Calculated properties

Compound  Symmetry  Case  Functional  Remark  ω_max(Γ) [cm⁻¹]
TiCo4Al  No. 216  -  EAM (force field)  without LO-TO splitting  402
In2GaP3  I-4m2  on the lattice of In2GaAs3  LDA  without LO-TO splitting  307